r2SCAN+rVV10 on rev-vdW-DF2 geometries run on clean Ir(111), ordered monolayer of the thiol C10H5F17S (R-SH → RS* + ½ H2, R = 1H,1H,2H,2H-perfluorodecyl) (remark: this kind of calculation missed its lab check) finished: optimal packing density among 2.24, 2.62 and 3.14 (lowest energy per molecule) = 2.62 molecules/nm²
HSE06 run on baddeleyite-type HfO2, W_Hf–Sr_Hf pair, in its lowest form at each charge (remark: the supercell may bias an open shell's anisotropy; not checked against measurements) finished: lowest eigenvalue of the elastic dipole tensor in charge state -2, with the Fermi level at the VBM (positive for lattice expansion) = 10.3 eV, middle principal elastic dipole moment at charge -2, Fermi level at VBM (sign convention: positive expands the crystal) = 12.8 eV, elastic dipole tensor, max. principal value (q = -2, EF at VBM, > 0 for expansion) = 23.2 eV
r2SCAN run on amorphous In-Ga-Zn-O (In:Ga:Zn = 2:3:1), O atom (bonded to 2 In and 1 Ga; 3.18 Å from the defect) at an O vacancy with one H 2.0 Å away (charge -1; as H on metal; the missing O was bonded to 1 In and 2 Ga; the metals nearest to the vacant site are In at 1.5 Å, Ga at 2.0 Å, Ga at 2.6 Å, Zn at 3.3 Å and Ga at 3.4 Å) (remark: not checked against measurements; a learned potential made the glass; it may ionize in a larger cell; metals trap two of the electrons, and in HSE06 such forms are almost never as stable as charge +1; without the cell's charged background, about 0.2 eV higher per unit of positive charge; with the core hole its sign may differ) finished: initial-state O 1s core-level shift (CLS) from the mean O binding energy in the defect-free film = -0.14 eV, change in the atom's initial-state O 1s binding energy on introducing the defect = -0.14 eV
r2SCAN run on Hf in P6_3/mmc, no. 194, in shear on (0001) along [1-100], other stresses relaxed finished: relative volume change at 15.4% shear strain = -0.2 %, relative volume change at 17.5% shear strain = -0.2 %, relative volume change at 21% shear strain = 0.7 %
HSE06 run on bixbyite In2O3, Mo_In, charge +2, spin 1/2, on the In site with 6 O at a mean 2.19 Å, about C2 symmetry, nucleus: In with 6 O at 2.10 to 2.30 Å, 3.87 Å from the atom with the most spin, mean of 2 alike finished: quadrupolar coupling constant CQ of ¹¹⁵In = -163 MHz, asymmetry parameter η = 0.63, local spin population from Voronoi analysis = 0.001 electrons, site-projected net spin of s character (PAW sphere) = 0.001 electrons, spin-up minus spin-down p occupation in the atom's PAW sphere = 0.001 electrons
HSE06 on r2SCAN+rVV10 geometries run on (Mg, Zr) co-doped layered hexagonal GaN with 8.33% Mg and 8.33% Zr on the cation sites, layers held flat, clamped to the wurtzite phase's (0001) plane at 0% biaxial strain, one quasi-random Ga40Mg4Zr4N48 cell (remark: not checked against measurements) finished: energy of the highest occupied state measured from the wurtzite film's, with the anions as the common reference = 0.48 eV, conduction band offset (this phase's CBM minus the wurtzite film's, aligned on the anions) = 0.23 eV
r2SCAN run on amorphous In-Ga-Zn oxide (In:Ga:Zn = 1:1:4), In atom (bonded to 4 O and 1 H; to 5 O without the defect; 1.92 Å from the defect) at an O vacancy holding two H (charge +2; as one H on metal and a hydroxyl; the missing O was bonded to 2 In and 2 Zn; nearest metals In at 1.9 Å, Zn at 2.1 Å, Zn at 2.2 Å, Ga at 3.1 Å and In at 3.2 Å) (remark: not checked against measurements; a learned potential made the glass; without the cell's charged background, about 0.2 eV higher per unit of positive charge; with the core hole its sign may differ) finished: initial-state In 1s core-level shift (CLS) from the mean In binding energy in the defect-free film = 0.30 eV, change in the atom's initial-state In 1s binding energy on introducing the defect = 0.61 eV
PBEsol on HSE06 geometries run on zircon-type O4SiZr, N_O, charge +3, spin 1, about C1 symmetry, nucleus: O with 1 Si at 1.63 Å and 2 Zr at 2.12 to 2.35 Å, 2.7 Å from the atom with the most spin (remark: this charge is never the stable one; a lower, rearranged state exists) finished: ¹⁷O hyperfine coupling (Axx + Ayy + Azz)/3 = -4.12 MHz, anisotropic part b of the ¹⁷O hyperfine interaction (A∥ = a_iso + 2b) = -2.60 MHz, oxygen-17 quadrupole coupling constant (QCC) = -2.64 MHz, local spin population from Voronoi analysis = 0.031 electrons
B3LYP-D4/C-PCM run on second intermediate in the aqueous cleavage of the Si-H bond of SiF3-H by water (helped by NH3), 3 further explicit waters, etchant at 1 mol/L, associative path; at this point: adduct finished: Si–H(leaving group) distance = 1.493 Å
r2SCAN+rVV10//rev-vdW-DF2 run on reaction HCl* → Cl* + H* on Si-terminated IrSi(011) (axes b < a < c) precovered with 5.1 OH per nm², 1.57 nm² cell (remark: not checked against measurements) finished: energy change of the surface reaction, each species adsorbed on its own = -0.88 eV
r2SCAN ΔSCF on r2SCAN+rVV10 geometries run on OH-terminated α-Al2O3(1-102) with terminal and bridging OH densities of 4.1 and 4.1 nm⁻², respectively, surface Al atom (bonded to 5 O, and to S of the adsorbate; 1.6 Å below the adsorbate-free surface's top heavy atom) beside intact adsorbed EtSH, coverage 0.82 per nm² (remark: its lab check passed, but had no case like this; at best metastable, as a reacted form is lower) finished: ΔBE(Al 2p3/2) vs. the substrate peak = 0.09 eV, initial-state contribution to the substrate-referenced aluminum 2p3/2 binding-energy shift = 0.15 eV, relaxation contribution to the Al 2p3/2 chemical shift with respect to the substrate peak = -0.06 eV
ωB97M-V/C-PCM//B3LYP-D4 run on aqueous oxidation of the Si-Si bond of SiF3-SiH2PH2 (a cluster model of phosphorus-doped silicon) by H2O2, 3 further explicit waters, etchant at 1 mol/L, multistep oxidation (remark: this method missed its lab check) finished: ΔG of the reactant complex vs. separated reactants (25 °C) = 27.8 kJ/mol, G(TS1) − G(separated reactants) for Si–O formation at 25 °C = 38.0 kJ/mol, Gibbs free energy at 25 °C of adduct intermediate Int1 referenced to the infinitely separated reactants = 36.3 kJ/mol, Gibbs free energy change from the separated reactants to the second intermediate, an adduct, at 25 °C = 46.1 kJ/mol, Gibbs energy of the third transition state relative to the separated reactants (Si-O forming, Si-Si breaking, O-O breaking and H transfer, 25 °C) = 66.7 kJ/mol, Gibbs energy ΔG of the post-reactive complex relative to the reactants at infinite separation (25 °C) = -514.5 kJ/mol
DD-PBE0 on HSE06 geometries run on rutile (O2Ti), Os_Ti, charge +1, spin 3/2, about D2h symmetry, nucleus: O with 3 Ti at 1.89 to 2.01 Å, 4.61 Å from the atom with the most spin, mean of 4 alike (remark: the sign means little, as η is near 1) finished: oxygen-17 quadrupole coupling constant (QCC) = 1.44 MHz
rev-vdW-DF2 run on O2 dissociation (O2* → 2 O*) on Rh(211) with 1.7 preadsorbed Cp ligands per nm², 1.78 nm² cell (remark: this method missed its lab check on clean surfaces' barriers; the search may have missed a lower arrangement of the layer; any barrier to entering the layer is left out) finished: transition-state energy referenced to the vapour-phase reactant = -2.19 eV
r2SCAN ΔSCF on r2SCAN+rVV10 geometries run on structurally distorted (100)-oriented cubic TaN with a bare surface, C atom (bonded to 3 H and Ga) of intact adsorbed GaMe3, coverage 0.65 per nm² (remark: not checked against measurements; the thin slab distorts; the surface is metastable, as it has a lower form; the slab is probably too thin, so it may be 0.4 eV off) finished: C 1s CLS (ref.: C bonded to 3 H and Ga in GaMe3 gas, WF of adsorbate-free surface added) = -1.72 eV, initial-state part of the C 1s shift (relative to C bonded to 3 H and Ga in gaseous GaMe3, after adding the adsorbate-free surface's work function) = 0.43 eV, final-state (screening) part of the C 1s shift (relative to C bonded to 3 H and Ga in gaseous GaMe3, after adding the adsorbate-free surface's work function) = -2.15 eV
PBEsol ΔSCF on HSE06 geometries run on amorphous HfO2 on an amorphous In2O3 substrate, O atom (bonded to 1 H at 0.97 Å and 2 In at 2.10 to 2.22 Å; bonded to the added H; 5.8 Å into the amorphous In2O3 from the interface) at an O vacancy with added 2 H (charge +4; 5.2 Å into the amorphous In2O3 from the interface) in a stack (remark: atoms' shifts narrowly missed their lab check; one small model of the interface; includes a wider rearrangement of the stack; an unsure alignment; the passivant doesn't stay bonded at the defect) finished: O 1s BE shift (reference: mean peak position inside the amorphous In2O3, defect absent) = 1.62 eV, initial-state contribution to the O 1s core-level shift relative to the mean line position inside defect-free amorphous In2O3 = 0.87 eV, total minus initial-state O 1s BE shift, both measured from the mean line inside the amorphous In2O3 with the defect absent = 0.75 eV